Computed values

1. rhombohedral In₄Al₃P₂Sb₅ (R3m, rhombohedral): DFT-LDA theoretical band gap 0.00 eV
2. monoclinic CdZn₂SeTe₂ (P2, monoclinic), uniaxial [010] strain of +2.4%: GGA-PBEsol (remark: doubtful: the gap is so narrow that the bands may be crossed or inverted) theoretical band gap 0.11 eV
3. monoclinic Li₂HgSnSeTe₃ (Cm, monoclinic): GGA-PBEsol theoretical band gap 0.45 eV
4. trigonal lead cadmium tin sulfide (PbCdSnS₃) (P3m1, trigonal): HSE theoretical band gap 0.84 eV